substitutional Si on Al sites at the Σ5 (210)[001] STGB in L1₂ Al3Sc, solute coverage 0.89 atoms/nm² by DFT-r2SCAN => minimum Si-Al distance 2.53 Å, minimum Si-Sc distance 2.82 Å, normal expansion relative to the clean grain boundary -0.04 Å
Si solutes at the symmetric Σ11 (113)[1-10] tilt boundary in fcc Al, occupying Al lattice sites, 2.52 solutes per nm² by DFT-r2SCAN => minimum Si-Al distance 2.62 Å, normal expansion relative to the clean grain boundary -0.04 Å